## hydroxylated monoclinic HfO2(-111), with 2.3 terminal OH and 2.3 bridging OH per nm², band of the Hf-O stretch of OH bonded to Hf (one mode per cell) at the reacting site before the step O-H* + SiH3(NSi2H6) → O-SiH3* + disilazane, 1.3 nm² cell
PBEsol results
remark: not checked against measurements; less sure, as it couples to atoms that were held
IR intensity per cell with the field normal to the surface: 22 km/mol

## monoclinic (P21/c) Hf0.5Zr0.5O2 with Mg on 6.25% of the cation sites and compensating vacancies on 3.12% of the O sites, clamped to the polar phase's (111) plane at -2% biaxial strain, in its own lowest orientation, one quasi-random Hf15Zr15Mg2O62 cell
r2SCAN+rVV10 results
remark: the monoclinic phase is strongly distorted
cell volume normalized per cation site: 34.11 Å^3
mean in-plane stress (tensile positive): -1.8 GPa

## amorphous SiO2 surface with a coverage of 4.1 OH/nm², etch step (*O)Si(OH)3 + H2O(g) + NH3(g) → *OH + NH3(g) + Si(OH)4(g) (H2O breaking the last Si-O back bond, with NH3 as the proton's relay; once the site has reacted with 2 H2O), initial coordination shell of the reacting Si: 4 O at 1.60, 1.61, 1.63 and 1.64 Å, scissile bond 1.63 Å, supercell area 1.45 nm²
transition-state theory on rev-vdW-DF2//r2SCAN+rVV10 results
remark: r2SCAN+rVV10 missed its lab check on barriers; a higher saddle may lie on the way; one patch of a glass that a learned potential made; one site of one small amorphous model; the products lie above the transition state; the reference surface relaxed to a lower form; the surface is metastable, as it has a lower form
decadic logarithm of the barrier-crossing rate constant in s⁻¹ from the adsorbed state at 25 °C: -7.9
decadic logarithm of the barrier-crossing rate constant in s⁻¹ from the adsorbed state at 250 °C: 0.7
decadic logarithm of the barrier-crossing rate constant in s⁻¹ from the adsorbed state at 600 °C: 5.2

## bare Cu(111) surface, one impact of a neutral 5 eV O atom, impacting along the normal, in-plane distances 0.71 Å and 1.90 Å from two uppermost Cu atoms, at 0 K, when the force on the projectile peaks
r2SCAN molecular dynamics results
remark: one trajectory, not a mean
total force on the impinging particle: 32.8 eV/Å
internuclear distance between the projectile and the closest Cu atom: 1.32 Å
projectile depth below the topmost host atom (negative if above): -1.05 Å

## hydroxylated anatase TiO2(001) surface (4.7 terminal OH/nm²), N atom (in C5H9N2, which has no bond to the surface; bonded to 3 C; one of 2 alike) of reacted 1,3-dimethylimidazol-2-ylidene (turned into C5H9N2 (with H from the slab, with no bond to the surface)), θ = 0.78 nm⁻²
r2SCAN+rVV10 results
remark: the real surface's full reconstruction is left out; other products may be lower
minimum bond distance r_min(N–C): 1.33 Å
longest N–C bond length: 1.46 Å
height above the topmost non-hydrogen atom of the adsorbate-free surface: 1.9 Å

## AlN, Ge-on-Al substitution next to an Al-site vacancy, charge 0, spin 1, about C1 symmetry, nucleus: Al with 4 N at 1.87 to 1.91 Å, 4.6 Å from the atom with the most spin
DD-PBE0 on HSE06 geometries results
remark: the isotropic part lacks core polarization
²⁷Al isotropic hyperfine coupling constant: -13.9 MHz
²⁷Al dipolar hyperfine coupling b (A∥ = a_iso + 2b): 0.52 MHz

## alpha-Al2O3 (R-3c), C-on-O substitution next to a Si-on-Al substitution, charge +1, spin 1, about C1 symmetry, nucleus: Al with 5 O at 1.84 to 1.98 Å and 1 C at 2.00 Å, 2.0 Å from the atom with the most spin
DD-PBE0 on HSE06 geometries results
remark: the isotropic part lacks core polarization
²⁷Al isotropic hyperfine coupling constant: 21.8 MHz
²⁷Al dipolar hyperfine coupling b (A∥ = a_iso + 2b): 5.19 MHz

## Si3N4 (amorphous, surface NH2: 4.3 nm⁻², surface NH: 4.3 nm⁻²), band of the rock of CH3 bonded to N (the 4th highest in wavenumber of 4 such; 5 modes per cell) at the reacting site after the step N-H* + Hf(NMe2)4 → N-Hf(NMe2)3* + HNMe2, cell area 1.2 nm²
rev-vdW-DF2 results
remark: not checked against measurements; one small patch, and a learned potential made the glass; the product may have lower forms
IR intensity per cell with the field normal to the surface: 5.2 km/mol